Simulation summary

Within r²SCAN+rVV10, AgCuInGaTe$_4$ (1 1 0) in I$\bar{4}$, #82 (Te termination above AgGa, from the bulk band edges) is found to have an electron affinity χ of 4.37 eV.
The (11-1) surface of CrPSe3S in C2/m (ending in Se over Se, P and Cr, from the bulk band edges) was studied in r²SCAN+rVV10, where its electron affinity χ equals 5.22 eV.
Within r²SCAN, the (1 1 2) surface of CuO (cupric oxide) in P4$_2$/mmc, #131 (CuO termination above CuO, from the bulk band edges) is found to have an electron affinity χ of 4.74 eV.
Sr$_3$Sc$_2$O$_6$ (1 0 1) in I4/mmm, #139 (ScO termination above O, from the bulk band edges) was studied in HSE06, where its electron affinity χ equals 1.05 eV.
TiO(SO$_4$)·H$_2$O (0 0 1) in P2$_1$2$_1$2$_1$, #19 (O termination above OH, from the bulk band edges) was studied in HSE06, where its electron affinity χ equals 4.38 eV.
BaBi$_6$O$_4$(PO$_4$)$_4$ (1 $\bar{1}$ 0) in P$\bar{1}$, #2 (Bi termination above O, from the bulk band edges) was studied in r²SCAN, where its electron affinity χ equals 2.45 eV.
Within HSE06, Ca$_2$ScWO$_6$ (0 1 0) in P2$_1$/c, #14 (O termination above O and Ca, from the bulk band edges) is found to have an electron affinity χ of 3.07 eV.
Within HSE06, AgAlGeO$_4$ (1 1 2) in I$\bar{4}$, #82 (half a plane of O termination above 2 O and AgAlGe, from the bulk band edges) is found to have an electron affinity χ of 4.78 eV.
Within r²SCAN, the (10$\bar{1}$1) surface of KLuS$_2$ (potassium lutetium sulfide) in R$\bar{3}$m, #166 (half a plane of K termination above S, from the bulk band edges) is found to have an electron affinity χ of 1.87 eV.
Ca$_2$MnHfO$_6$ (0 1 0) in P2$_1$/c, #14 (O termination above O and Ca, from the bulk band edges) was studied in HSE06, where its electron affinity χ equals 3.89 eV.
rhombohedral bismuth ferrite (11$\bar{2}$0) (O termination above O and O, from the bulk band edges) was studied in r²SCAN+U, where its electron affinity χ equals 4.15 eV.
BaSm$_2$PtO$_5$ (0 0 1) in P4/mbm, #127 (half a plane of O termination above Sm$_2$O, from the bulk band edges) was studied in HSE06 (remark: 4f levels left out), where its electron affinity χ equals 2.43 eV.
Within HSE06, the (101) surface of NbP2S8 in P-4n2 (ending in half a plane of S over S, from the bulk band edges) is found to have an electron affinity χ of 3.96 eV.